{"formula": "rhombohedral LaThB₄C₂(101̄4) slab", "sg": "No. 166", "xc": "DFT (r2SCAN)", "surface energy [J/m²]": 1.5}
{"formula": "monoclinic Tl₃InTiGeO₁₀", "sg": "No. 6", "xc": "hybrid DFT (HSE06)", "net moment [μB per atom]": 0.0}
{"formula": "triclinic BaSe₃S₄", "sg": "No. 2", "xc": "r2SCAN+rVV10", "density [g/cm³]": 3.86, "energy above competing phases [meV/atom]": 56, "cohesive energy [eV/atom]": 3.43}
{"formula": "trigonal Ge₃Si(101̄3) slab", "sg": "No. 156", "xc": "r2SCAN+rVV10", "remark": "may be polar", "surface energy [J/m²]": 1.4}
{"formula": "Sm5Ag11In4", "sg": "I4/m", "xc": "DFT (r2SCAN)", "remark": "4f moments left out", "net moment [μB per atom]": 0.0}
{"formula": "orthorhombic Cs₃RbPtTe", "sg": "No. 26", "xc": "r2SCAN+rVV10", "shear modulus [GPa]": 6, "Young's modulus [GPa]": 15}
{"formula": "orthorhombic Hf₂TaPbB₄(001) slab", "sg": "No. 71", "xc": "DFT (r2SCAN)", "work function [eV]": 4.4}
{"formula": "cubic Zn₄Ge₅P₆Te", "sg": "No. 216", "xc": "DFT (r2SCAN)", "net moment [μB per atom]": 0.0}